compound; symmetry; system; method; result; measured
low quartz (silicon dioxide); -; (0001) surface, 9.1 Å slab; DFT-PBE; electron affinity 4.56 eV; SiO2 (phase not stated): electron affinity 0.9 eV
In (indium); #139; (001) surface, 6.5 Å slab; DFT-PBEsol; γ_surf 0.52 J/m^2; In (I4/mmm): mean surface energy 0.63 J/m² (generally measured just below melting point)
CdV2O6 (cadmium metavanadate); #12; -; SCAN; calculated energy gap 2.83 eV; -
GeS; -; sheet; DFT (LDA); "a 3.792 angstrom; mean NN distance 2.340 angstrom; thickness between the outermost atoms 2.340 angstrom; avg. distance from Ge to its 5 NNs 2.613 angstrom"; -